Calculated properties

DFT (r2SCAN) gives Ti at the Σ7 (21-30)[0001] symmetric tilt grain boundary in hcp Ru (one solute atom per 0.61 nm²) (remark: this method missed its lab check) an impurity segregation energy from substitutional solution in bulk ruthenium, energetically most favourable site (negative if bound) of -0.97 eV.